At the r2SCAN+rVV10 level, FrGdCuS3 [Cmcm] shows a distance between the nearest copper and sulfur atoms of 2.28 angstrom, a distance between the nearest gadolinium and sulfur atoms of 2.72 angstrom and a distance between the nearest francium and sulfur atoms of 3.62 angstrom.

At the r2SCAN level, ScRhSi2 [Pnma] shows a distance between the nearest rhodium and silicon atoms of 2.41 angstrom and a distance between the nearest scandium and silicon atoms of 2.76 angstrom.

According to r2SCAN, AgCu7 [Cmmm, orthorhombic] has a distance between nearest copper atoms of 2.48 angstrom and a distance between the nearest copper and silver atoms of 2.60 angstrom.

According to r2SCAN, La5PtAg4 [P4/mmm] has a distance between the nearest lanthanum and platinum atoms of 3.16 angstrom and a distance between the nearest lanthanum and silver atoms of 3.26 angstrom.

According to r2SCAN, NiMnV6 [Pm-3, cubic] has a distance between nearest vanadium atoms of 2.32 angstrom, a distance between the nearest vanadium and manganese atoms of 2.60 angstrom and a distance between the nearest vanadium and nickel atoms of 2.61 angstrom.

According to r2SCAN+U, USrCsBr6 [P-31c, trigonal] has a distance between the nearest uranium and bromine atoms of 2.93 angstrom, a distance between the nearest strontium and bromine atoms of 3.05 angstrom and a distance between the nearest cesium and bromine atoms of 3.66 angstrom.

According to r2SCAN+rVV10, C10H21ClN2O [P21, monoclinic] has a distance between the nearest hydrogen and nitrogen atoms of 1.02 angstrom, a distance between the nearest carbon and hydrogen atoms of 1.08 angstrom, a distance between the nearest carbon and oxygen atoms of 1.26 angstrom, a distance between the nearest carbon and nitrogen atoms of 1.33 angstrom and a distance between the nearest hydrogen and chlorine atoms of 2.03 angstrom.

According to r2SCAN, Ir8NiCr2 [C2/m, monoclinic] has a distance between the nearest chromium and iridium atoms of 2.62 angstrom, a distance between nearest iridium atoms of 2.65 angstrom and a distance between the nearest nickel and iridium atoms of 2.68 angstrom.

At the r2SCAN level, In3CoTm8 [P63mc, hexagonal] shows a distance between the nearest thulium and cobalt atoms of 2.66 angstrom and a distance between the nearest thulium and indium atoms of 3.02 angstrom.

According to r2SCAN, CoMnB2 [Amm2, orthorhombic] has a distance between nearest boron atoms of 1.76 angstrom, a distance between the nearest manganese and boron atoms of 2.15 angstrom and a distance between the nearest cobalt and boron atoms of 2.17 angstrom.

At the r2SCAN+rVV10 level, Ra4RhI4 [C2/m] shows a distance between the nearest radium and rhodium atoms of 3.03 angstrom and a distance between the nearest radium and iodine atoms of 3.58 angstrom.

At the r2SCAN+rVV10 level, Sr6P2NSe [P21/c] shows a distance between the nearest strontium and nitrogen atoms of 2.59 angstrom, a distance between the nearest strontium and selenium atoms of 3.00 angstrom and a distance between the nearest strontium and phosphorus atoms of 3.06 angstrom.

At the r2SCAN level, NiTi6As2 [P-62m, hexagonal] shows a distance between the nearest titanium and nickel atoms of 2.41 angstrom and a distance between the nearest titanium and arsenic atoms of 2.65 angstrom.

At the r2SCAN level, PtPd12Fe6 [R-3, rhombohedral] shows a distance between the nearest iron and palladium atoms of 2.63 angstrom and a distance between the nearest palladium and platinum atoms of 2.77 angstrom.

At the r2SCAN+rVV10 level, Tl3Cd2PaSe6 [C2/m] shows a distance between the nearest protactinium and selenium atoms of 2.79 angstrom, a distance between the nearest cadmium and selenium atoms of 2.83 angstrom and a distance between the nearest thallium and selenium atoms of 3.23 angstrom.

According to r2SCAN, InBa2Si [Amm2, orthorhombic] has a distance between the nearest indium and silicon atoms of 2.78 angstrom, a distance between the nearest barium and silicon atoms of 3.54 angstrom and a distance between the nearest barium and indium atoms of 3.57 angstrom.

At the r2SCAN level, Np2CeCa3P6 [C2/m, monoclinic] shows a distance between the nearest neptunium and phosphorus atoms of 2.81 angstrom, a distance between the nearest cerium and phosphorus atoms of 2.85 angstrom and a distance between the nearest calcium and phosphorus atoms of 2.95 angstrom.

At the r2SCAN+U level, CrFe4Li3O8 [C2/m, monoclinic] shows a distance between the nearest chromium and oxygen atoms of 2.02 angstrom, a distance between the nearest iron and oxygen atoms of 2.04 angstrom and a distance between the nearest lithium and oxygen atoms of 2.14 angstrom.

At the r2SCAN level, AlMoHf2 [Fm-3m, cubic] shows a distance between the nearest hafnium and aluminum atoms of 2.89 angstrom and a distance between the nearest hafnium and molybdenum atoms of 2.89 angstrom.

At the r2SCAN level, ThSO7Te [P21/c, monoclinic] shows a distance between the nearest sulfur and oxygen atoms of 1.47 angstrom, a distance between the nearest tellurium and oxygen atoms of 1.85 angstrom and a distance between the nearest thorium and oxygen atoms of 2.29 angstrom.

At the r2SCAN level, In12Pd7Ca2 [P-6, hexagonal] shows a distance between the nearest palladium and indium atoms of 2.66 angstrom, a distance between the nearest calcium and indium atoms of 3.37 angstrom and a distance between the nearest calcium and palladium atoms of 3.38 angstrom.

According to r2SCAN, BaLaAl4 [F-43m] has a distance between nearest aluminum atoms of 2.92 angstrom, a distance between the nearest lanthanum and aluminum atoms of 3.43 angstrom and a distance between the nearest barium and aluminum atoms of 3.44 angstrom.

According to r2SCAN, InPd3Mg2 [P-3m1, trigonal] has a distance between the nearest magnesium and palladium atoms of 2.72 angstrom and a distance between the nearest palladium and indium atoms of 2.76 angstrom.

According to r2SCAN, Fe2La2O5S2 [C2/m, monoclinic] has a distance between the nearest iron and oxygen atoms of 1.75 angstrom, a distance between nearest sulfur atoms of 2.08 angstrom and a distance between the nearest lanthanum and oxygen atoms of 2.34 angstrom.